{"formula": "a regular O atom near the interface of amorphous Al2O3 on amorphous InGaZnO4", "case": "1.4 Å into the amorphous Al2O3 from interface 2, total charge +1, reaction: among the atoms of O-H, a step that breaks In-O, In-O, In-O, Zn-O, O-Al, O-H, Al-O and Al-O and forms In-O, In-O, In-O, O-Al, O-Al and O-H", "xc": "HISS + transition-state theory with a kT/h prefactor", "remark": "one path at one site in one model; a more direct path may be much lower; may include a change elsewhere in the stack; the products have a lower arrangement; not checked against measurements", "log10(k_reverse [s⁻¹]) at 125 °C, incl. ZPE": -0.8, "log10(k_reverse [s⁻¹]) at 400 °C, incl. ZPE": 5.1}
{"formula": "regular Si-Si bond near the Si₄O₅N₂/Si(001) interface", "case": "0.1 Å into the amorphous Si4O5N2 from interface 2, total charge +1, reaction: Si-H-Si → Si-Si + H on a nearby anion", "xc": "r2SCAN + transition-state theory with a kT/h prefactor", "remark": "one path at one site in one model; an end point may not be fully relaxed; more than one step, with one saddle converged; the products have a lower arrangement; not checked against measurements", "log10(k_reverse [s⁻¹]) at 125 °C, incl. ZPE": 4.1, "log10(k_reverse [s⁻¹]) at 400 °C, incl. ZPE": 7.9}
{"formula": "V_O near the a-HfO₂/a-SiO₂ interface", "case": "1.2 Å into the amorphous HfO2 from interface 1, total charge 0, reaction: the O vacancy + H2 → 2 H on its cations", "xc": "r2SCAN + transition-state theory with a kT/h prefactor", "remark": "one path at one site in one model; the H2 is bound to the site; not checked against measurements", "log10(k_reverse [s⁻¹]) at 125 °C, incl. ZPE": -10.4, "log10(k_reverse [s⁻¹]) at 400 °C, incl. ZPE": -0.7}
{"formula": "regular Si-O bond near the interface of SiO2 on Si(001)", "case": "0.7 Å into the amorphous SiO2 from interface 1, total charge 0, reaction: among the atoms of Si-O + H2O, a step that breaks O-H and forms Si-O and O-H", "xc": "RPBE + transition-state theory with a kT/h prefactor", "remark": "one path at one site in one model; a more direct path may be much lower; not checked against measurements", "log10(k_reverse [s⁻¹]) at 125 °C, incl. ZPE": 9.1, "log10(k_reverse [s⁻¹]) at 400 °C, incl. ZPE": 10.9}
{"formula": "a Si dangling bond (backed by three C) near the interface of SiO2 on the polar faces of 4H-SiC", "case": "0.8 Å into the 4H-SiC from interface 1, the Si face, (0001), of 4H-SiC against SiO2, total charge 0, reaction: Si-H → bare Si + H in a nearby bond", "xc": "r2SCAN + transition-state theory with a kT/h prefactor", "remark": "one path at one site in one model; the bonds that change differ from those named; a lower spin state wasn't relaxed; the same calculation in HSE06 missed its lab check", "log10(k_reverse [s⁻¹]) at 125 °C, incl. ZPE": -10.6, "log10(k_reverse [s⁻¹]) at 400 °C, incl. ZPE": -0.8}
{"formula": "Si dangling bond (three Si back bonds) near the interface of HfO₂/SiO₂/Si(001)", "case": "0.6 Å into the Si from interface 4, the lower (001) face of Si against SiO2, total charge 0, reaction: Si• + HF → Si-F + H", "xc": "LC-ωPBE + transition-state theory with a kT/h prefactor", "remark": "one path at one site in one model; the released atom ends up bonded, not free; not checked against measurements", "log10(k_reverse [s⁻¹]) at 125 °C, incl. ZPE": -5.7, "log10(k_reverse [s⁻¹]) at 400 °C, incl. ZPE": 2.1}
{"formula": "a regular Ga-O bond near the interface of amorphous Al2O3 on amorphous InGa3Zn2O8", "case": "0.9 Å into the amorphous InGa3Zn2O8 from interface 2, total charge 0, reaction: Ga-O + H2O → Ga-OH + H-O", "xc": "HISS + transition-state theory with a kT/h prefactor", "remark": "one path at one site in one model; not checked against measurements", "log10(k_reverse [s⁻¹]) at 125 °C, incl. ZPE": 2.3, "log10(k_reverse [s⁻¹]) at 400 °C, incl. ZPE": 6.9}
{"formula": "a regular O atom near the interface of amorphous SiO2 on amorphous InGaZnO4", "case": "4.2 Å into the amorphous InGaZnO4 from interface 1, total charge +1, reaction: O-H → H on another O, sought towards the channel's middle", "xc": "HISS + transition-state theory with a kT/h prefactor", "remark": "one path at one site in one model; not checked against measurements", "log10(k_reverse [s⁻¹]) at 125 °C, incl. ZPE": 8.9, "log10(k_reverse [s⁻¹]) at 400 °C, incl. ZPE": 10.8}
{"formula": "regular network O atom close to the interface of amorphous HfO₂ on amorphous InGa₃Zn₂O₈", "case": "5.8 Å into the amorphous HfO2 from interface 1, total charge +1, reaction: O-H → H on another O, sought towards the channel's middle", "xc": "HSE06 + transition-state theory with a kT/h prefactor", "remark": "one path at one site in one model; an end point may not be fully relaxed; not checked against measurements", "log10(k_reverse [s⁻¹]) at 125 °C, incl. ZPE": 10.6, "log10(k_reverse [s⁻¹]) at 400 °C, incl. ZPE": 11.8}
{"formula": "regular network O atom close to the interface of amorphous Al₂O₃ on amorphous InGaZn₄O₇", "case": "2.1 Å into the amorphous Al2O3 from interface 2, total charge +1, reaction: O-H → H on another O, sought towards the channel's middle", "xc": "HSE06 + transition-state theory with a kT/h prefactor", "remark": "one path at one site in one model; the products have a lower arrangement; not checked against measurements", "log10(k_reverse [s⁻¹]) at 125 °C, incl. ZPE": 5.2, "log10(k_reverse [s⁻¹]) at 400 °C, incl. ZPE": 8.6}
{"formula": "Ge dangling bond with mixed back-bonding (two Si, one Ge) near SiO₂-covered relaxed Si₀.₅Ge₀.₅(001)", "case": "0.9 Å into the Si0.5Ge0.5 from interface 1, total charge 0, reaction: Ge• + H2O → Ge-OH + H", "xc": "r2SCAN+rVV10 + transition-state theory with a kT/h prefactor", "remark": "one path at one site in one model; the released atom ends up bonded, not free; the products have a lower arrangement; not checked against measurements", "log10(k_reverse [s⁻¹]) at 125 °C, incl. ZPE": 8.5, "log10(k_reverse [s⁻¹]) at 400 °C, incl. ZPE": 10.5}
{"formula": "threefold-coordinated Ge atom with one dangling bond and three Ge neighbours, near the interface between GeO₂ and Ge(001)", "case": "0.9 Å into the Ge from interface 1, total charge 0, reaction: Ge-H + H2O → Ge-OH + H2", "xc": "r2SCAN + transition-state theory with a kT/h prefactor", "remark": "one path at one site in one model; the products have a lower arrangement; not checked against measurements", "log10(k_reverse [s⁻¹]) at 125 °C, incl. ZPE": 4.1, "log10(k_reverse [s⁻¹]) at 400 °C, incl. ZPE": 8.0}
{"formula": "N dangling bond (backed by two Si) near the interface of Si₃N₄ on the polar faces of Al₀.₂₅Ga₀.₇₅N", "case": "4.8 Å into the amorphous Si3N4 from interface 2, the N face, (000-1), of Al0.25Ga0.75N against Si3N4, total charge 0, reaction: N• + H2 → N-H + H", "xc": "r2SCAN+rVV10 + transition-state theory with a kT/h prefactor", "remark": "one path at one site in one model; not checked against measurements", "log10(k_reverse [s⁻¹]) at 125 °C, incl. ZPE": 8.2, "log10(k_reverse [s⁻¹]) at 400 °C, incl. ZPE": 10.4}
{"formula": "non-defective In–O bond near the a-Al₂O₃/In₂O₃(001) (bixbyite) interface", "case": "0.3 Å into the amorphous Al2O3 from interface 1, total charge 0, reaction: In-O + H2 → In-H + H-O", "xc": "HSE06 + transition-state theory with a kT/h prefactor", "remark": "one path at one site in one model; the bonds that change differ from those named; the products have a lower arrangement; not checked against measurements", "log10(k_reverse [s⁻¹]) at 125 °C, incl. ZPE": 4.6, "log10(k_reverse [s⁻¹]) at 400 °C, incl. ZPE": 8.3}
{"formula": "threefold-coordinated Ga atom with one dangling bond and three N neighbours, near the interface between Al₂SiO₅ and GaN(0001)", "case": "0.9 Å into the GaN from interface 1, the Ga face, (0001), of GaN against Al2SiO5, total charge 0, reaction: Ga• + HF → Ga-F + H", "xc": "HSE06 + transition-state theory with a kT/h prefactor", "remark": "one path at one site in one model; not checked against measurements", "log10(k_reverse [s⁻¹]) at 125 °C, incl. ZPE": 5.0, "log10(k_reverse [s⁻¹]) at 400 °C, incl. ZPE": 8.5}
{"formula": "Si dangling bond back-bonded to one Ge, one O and one Si near the interface of HfO₂/SiO₂ on Si₀.₇₅Ge₀.₂₅(001) pseudomorphically strained to Si", "case": "0.6 Å into the Si0.75Ge0.25 from interface 1, the upper (001) face of Si0.75Ge0.25 against SiO2, total charge 0, reaction: Si• + NH3 → Si-NH2 + H", "xc": "HSE06 + transition-state theory with a kT/h prefactor", "remark": "one path at one site in one model; the bonds that change differ from those named; the released atom ends up bonded, not free; the products have a lower arrangement; not checked against measurements", "log10(k_reverse [s⁻¹]) at 125 °C, incl. ZPE": 11.0, "log10(k_reverse [s⁻¹]) at 400 °C, incl. ZPE": 12.0}
{"formula": "threefold-coordinated Si atom with one dangling bond and three Si neighbours, near the interface between HfO₂ and Si(001)", "case": "0.7 Å into the Si from interface 2, the lower (001) face of Si against HfO2, total charge 0, reaction: Si-H → bare Si + H in a nearby bond", "xc": "RPBE + transition-state theory with a kT/h prefactor", "remark": "one path at one site in one model; the products have a lower arrangement; the same calculation in HSE06 missed its lab check", "log10(k_reverse [s⁻¹]) at 125 °C, incl. ZPE": 8.3, "log10(k_reverse [s⁻¹]) at 400 °C, incl. ZPE": 10.4}
{"formula": "Si dangling bond back-bonded to three O atoms near the interface of SiO₂ on Si₀.₇₅Ge₀.₂₅(001) strained to Si", "case": "3.6 Å into the amorphous SiO2 from interface 2, total charge 0, reaction: Si• + H2 → Si-H + H", "xc": "HISS + transition-state theory with a kT/h prefactor", "remark": "one path at one site in one model; the products have a lower arrangement; the same calculation in HSE06 missed its lab check", "log10(k_reverse [s⁻¹]) at 125 °C, incl. ZPE": 10.5, "log10(k_reverse [s⁻¹]) at 400 °C, incl. ZPE": 11.7}
{"formula": "a regular O atom near the interface of amorphous HfO2 on amorphous InGaZnO4", "case": "4.0 Å into the amorphous InGaZnO4 from interface 1, total charge +1, reaction: O-H → H on another O, sought towards the channel's middle", "xc": "HISS + transition-state theory with a kT/h prefactor", "remark": "one path at one site in one model; an end point may not be fully relaxed; may include a change elsewhere in the stack; not checked against measurements", "log10(k_reverse [s⁻¹]) at 125 °C, incl. ZPE": 9.7, "log10(k_reverse [s⁻¹]) at 400 °C, incl. ZPE": 11.2}
{"formula": "arsenic dangling bond with two Ga back-bond neighbors near the interface between Al₂O₃ and As-terminated GaAs(001)", "case": "0.7 Å into the GaAs from interface 1, the upper As-terminated (001) face of GaAs against Al2O3, total charge +1, reaction: As-H + H on an anion → bare As + H2", "xc": "r2SCAN + transition-state theory with a kT/h prefactor", "remark": "one path at one site in one model; the bonds that change differ from those named; not checked against measurements", "log10(k_reverse [s⁻¹]) at 125 °C, incl. ZPE": -13.9, "log10(k_reverse [s⁻¹]) at 400 °C, incl. ZPE": -2.7}
{"formula": "oxygen vacancy (V_O) in the vicinity of the β-Ga₂O₃(2̄01)/amorphous Al₂O₃ interface", "case": "6.0 Å into the β-Ga2O3 from interface 1, total charge 0, reaction: the O vacancy + H2 → 2 H on its cations", "xc": "RPBE + transition-state theory with a kT/h prefactor", "remark": "one path at one site in one model; not checked against measurements", "log10(k_reverse [s⁻¹]) at 125 °C, incl. ZPE": -6.3, "log10(k_reverse [s⁻¹]) at 400 °C, incl. ZPE": 1.8}
{"formula": "threefold-coordinated Ge atom with one dangling bond and three Ge neighbours, near the interface between Al₂O₃ and Ge(001)", "case": "0.7 Å into the Ge from interface 1, the upper (001) face of Ge against Al2O3, total charge +1, reaction: Ge-H + H on an anion → bare Ge + H2", "xc": "r2SCAN + transition-state theory with a kT/h prefactor", "remark": "one path at one site in one model; an end point may not be fully relaxed; not checked against measurements", "log10(k_reverse [s⁻¹]) at 125 °C, incl. ZPE": -4.7, "log10(k_reverse [s⁻¹]) at 400 °C, incl. ZPE": 2.7}
{"formula": "a Ga dangling bond (backed by three N) near the interface of Si3N4 on the polar faces of GaN", "case": "0.6 Å into the GaN from interface 1, the Ga face, (0001), of GaN against Si3N4, total charge 0, reaction: Ga• + H2 → Ga-H + H", "xc": "HISS + transition-state theory with a kT/h prefactor", "remark": "one path at one site in one model; a route with other bond changes is lower; the released atom ends up bonded, not free; an end point may not be fully relaxed; more than one step, with one saddle converged; not checked against measurements", "log10(k_reverse [s⁻¹]) at 125 °C, incl. ZPE": 9.8, "log10(k_reverse [s⁻¹]) at 400 °C, incl. ZPE": 11.3}
{"formula": "an As dangling bond (backed by one Al, one Ga and one In) near the interface of Al2O3 on As-terminated In0.5Ga0.5As(001)", "case": "1.0 Å into the In0.5Ga0.5As from interface 2, the lower As-terminated (001) face of In0.5Ga0.5As against Al2O3, total charge +1, reaction: As-H + H on an anion → bare As + H2", "xc": "HISS + transition-state theory with a kT/h prefactor", "remark": "one path at one site in one model; the bonds that change differ from those named; an end point may not be fully relaxed; more than one step, with one saddle converged; a lower spin state wasn't relaxed; not checked against measurements", "log10(k_reverse [s⁻¹]) at 125 °C, incl. ZPE": 4.2, "log10(k_reverse [s⁻¹]) at 400 °C, incl. ZPE": 8.0}
{"formula": "N DB with two Si back bonds near the Si₂N₂O/(001) Si interface", "case": "0.9 Å into the amorphous Si2N2O from interface 1, total charge +1, reaction: among the atoms of N-H + H on an anion, a step that breaks Si-H, Si-Si, Si-H and N-H and forms Si-Si, Si-N and H-H", "xc": "r2SCAN + transition-state theory with a kT/h prefactor", "remark": "one path at one site in one model; a more direct path may be much lower; an end point may not be fully relaxed; more than one step, with one saddle converged; not checked against measurements", "log10(k_reverse [s⁻¹]) at 125 °C, incl. ZPE": 2.6, "log10(k_reverse [s⁻¹]) at 400 °C, incl. ZPE": 7.1}
{"formula": "a Si dangling bond (backed by two Si and one O) near the interface of Al2O3 on Si(001)", "case": "0.6 Å into the Si from interface 1, the upper (001) face of Si against Al2O3, total charge 0, reaction: Si• + NH3 → Si-NH2 + H", "xc": "LC-ωPBE + transition-state theory with a kT/h prefactor", "remark": "one path at one site in one model; the bonds that change differ from those named; the released atom ends up bonded, not free; not checked against measurements", "log10(k_reverse [s⁻¹]) at 125 °C, incl. ZPE": 7.7, "log10(k_reverse [s⁻¹]) at 400 °C, incl. ZPE": 10.1}
{"formula": "a regular Al-Sn bond near the interface of amorphous Al2O3 on SnO(001)", "case": "0.7 Å into the SnO from interface 1, total charge 0, reaction: Al-Sn + H2O → Al-OH + H-Sn", "xc": "RPBE + transition-state theory with a kT/h prefactor", "remark": "one path at one site in one model; an end point may not be fully relaxed; not checked against measurements", "log10(k_reverse [s⁻¹]) at 125 °C, incl. ZPE": -7.0, "log10(k_reverse [s⁻¹]) at 400 °C, incl. ZPE": 1.4}
{"formula": "threefold-coordinated Ga atom with one dangling bond and three N neighbours, near the interface between Al₂O₃ and Al₀.₂₅Ga₀.₇₅N(0001)", "case": "0.9 Å into the Al0.25Ga0.75N from interface 1, the Ga face, (0001), of Al0.25Ga0.75N against Al2O3, total charge 0, reaction: Ga• + H2O → Ga-OH + H", "xc": "r2SCAN + transition-state theory with a kT/h prefactor", "remark": "one path at one site in one model; the released atom ends up bonded, not free; not checked against measurements", "log10(k_reverse [s⁻¹]) at 125 °C, incl. ZPE": 6.5, "log10(k_reverse [s⁻¹]) at 400 °C, incl. ZPE": 9.3}
{"formula": "V_O near the a-HfO₂/a-InGaZn₄O₇ interface", "case": "2.9 Å into the amorphous InGaZn4O7 from interface 2, total charge 0, reaction: the O vacancy + H2 → 2 H on its cations", "xc": "RPBE + transition-state theory with a kT/h prefactor", "remark": "one path at one site in one model; not checked against measurements", "log10(k_reverse [s⁻¹]) at 125 °C, incl. ZPE": -1.2, "log10(k_reverse [s⁻¹]) at 400 °C, incl. ZPE": 4.8}